Simulation summary

Q: What does r²SCAN with HSE06 band edges give for the Ta_Sr defect in cubic perovskite STO (remark: a further charge may be stable)?
A: The q_max (stable charge states) is 3 e and the lowest stable charge state is 0.00 e.

Q: What does RPBE on rescaled rev-vdW-DF2 geometries give for Al in place of one Si atom 4.5 Å below the Si-terminated CoSi2(111) surface (remark: the same calculation in rev-vdW-DF2 missed its lab check on pure metals; the thin clean slab is slightly more stable with its upper planes slid)?
A: The substitutional formation energy E_form (Al supplied by solid aluminum, Si removed to solid silicon) is 0.13 eV and the energy of segregation from the corresponding site 6.1 Å deep to this site (negative if favorable) is 0.01 eV.

Q: What does r2SCAN give for the O atom (of those within 4 Å) whose 1s level changes most at an O vacancy (charge 0) in indium zinc oxide (amorphous, 1 In per 1 Zn) (remark: such values missed their lab check; a learned potential made the glass; some sites may ionize in a larger cell; some sites aren't minima in HSE06; some sites include a lasting rearrangement of the glass)?
A: The site-averaged magnitude of C_Q for ¹⁷O (15 sites) is 2.52 MHz, the lowest absolute value of C_Q(¹⁷O) across 15 sites is 1.14 MHz, the ¹⁷O C_Q magnitude (max of 15 sites) is 3.59 MHz, the 1σ scatter of absolute ¹⁷O C_Q values over 15 sites is 0.75 MHz, the average magnitude of C_Q = e²qQ/h for ¹⁷O over the 5 sites with a bonding environment of 2 In and 2 Zn is 2.78 MHz and the average magnitude of C_Q = e²qQ/h for ¹⁷O over the 5 sites with a bonding environment of 1 In and 3 Zn is 2.01 MHz.

Task: estimate the harmonic transition-state theory on RPBE//rev-vdW-DF2 result for the SiHCH3* fragmentation step giving CH3* + SiH* on an Ru(0001) slab (remark: a bond is so stretched that an adsorbate may be little more than its pieces; the barrier may be far too high, as the path may not begin at the reactant's lowest pose).
Answer: log10 kf(200 °C) in s⁻¹ -1.2, log10 kf(300 °C) in s⁻¹ 1.1 and log10 kf(400 °C) in s⁻¹ 2.8

Task: estimate the r²SCAN+rVV10//rev-vdW-DF2 result for CpH adsorbed on Si-terminated PtSi(011) (axes b < a < c) (remark: the same calculation in rev-vdW-DF2 missed its lab check).
Answer: surface binding energy of the adsorbate, Eb (negative if bound) -2.59 eV and formation energy with CH4(g) and H2(g) as reference states 4.18 eV

Task: estimate the ωB97M(2)//PBE0-D3(BJ) result for gaseous RuF3.
Answer: energy of the doublet relative to the quartet 33.1 kJ/mol

Task: estimate the a mean-field microkinetic model on optB88-vdW//rev-vdW-DF2 (worse than guessing on published processes) result for the thermal ALD cycle Rh(acac)(CO)2 / purge / NH3 / purge for Rh on Rh(211) (doses: 10 Pa for 2 s then 100 Pa for 10 s, with 5 s purges, acac: acetylacetonate) (remark: this model missed its lab check; every site acts as a step edge in the model; the precursor already loosens a ligand as it lands; the model has no sink for the precursor's carbon, so any that stays limits growth; saturation is unsure, as dense layers rebuild the surface; self-limited growth, with solid C favoured).
Answer: net growth per cycle (GPC) of Rh at 300 °C 2.0 atoms/nm²

Task: estimate the rev-vdW-DF2 on r²SCAN+rVV10 geometries result for one CO molecule in porous carbon-doped oxide (SiCOH) with a methyl-to-silicon ratio of 2:3 (Si27C18O45H54 supercell) (at one cell's lowest site, centred 2.96 Å from the nearest atom of the undisturbed glass, closest contact O to H 2.93 Å) (remark: not checked against measurements; the glass is a bond-switching model).
Answer: gas insertion energy E_ins (w.r.t. the free gas, negative for binding) -0.20 eV

Q: What does r2SCAN give for an O atom (bonded to 3 In and 1 Ga; 3.03 Å from the defect) at an O vacancy (charge 0; the missing O was bonded to 3 In and 1 Zn; nearest metals In at 1.9 Å, In at 2.2 Å, Zn at 2.3 Å, In at 2.3 Å and Zn at 3.2 Å) in non-crystalline In–Ga–Zn oxide with [In]:[Ga]:[Zn] = 4:2:3 (remark: not checked against measurements; a learned potential made the glass; it may ionize in a larger cell; with the core hole its sign may differ)?
A: The initial-state O 1s core-level binding energy shift relative to the O average in the defect-free film is 0.04 eV and the initial-state O 1s core-level binding energy shift relative to the same atom in the defect-free structure is -0.08 eV.

Task: estimate the HISS + transition-state theory with r²SCAN prefactors result for interstitial H in amorphous In-Ga-Zn oxide (In:Ga:Zn = 1:1:4) (156-atom sample no. 6) (remark: a learned potential made the glass; the activation energy is too high, to judge by measurements).
Answer: log10 diffusion coefficient (cm²/s) of the defect with charge +1 at T = 100 °C -19.1, log10 diffusion coefficient (cm²/s) of the defect with charge +1 at T = 200 °C -15.3, log10 diffusion coefficient (cm²/s) of the defect with charge +1 at T = 300 °C -12.8 and log10 diffusion coefficient (cm²/s) of the defect with charge +1 at T = 400 °C -11.0

Task: estimate the HSE06 result for oxygen vacancy (V_O) in the vicinity of the SiO2/Si(110) interface (0.6 Å into the amorphous SiO2 from interface 2, at a site bonded to 2 Si) (remark: one site in one model; one charge is only metastable; not converged with the cell's size; this method missed its lab check).
Answer: trap energy ET − EV for the +2/0 transition, with respect to the a-SiO2 valence band 2.31 eV and (+2/0) charge transition level below the CBM of amorphous SiO2 5.16 eV

Q: What does HISS give for a regular Al-O bond near the interface of Al2O3 on Al0.25Ga0.75N(0001) (1.6 Å into the amorphous Al2O3 from interface 1, the Ga face, (0001), of Al0.25Ga0.75N against Al2O3, total charge 0, reaction: Al-O + H2 → Al-H + H-O) (remark: one path at one site in one model; not checked against measurements)?
A: The ΔE‡ (forward) is 0.34 eV, the activation energy for the reverse reaction, Ea,r is 0.07 eV and the reaction energy ΔEr (EFS − EIS) is 0.27 eV.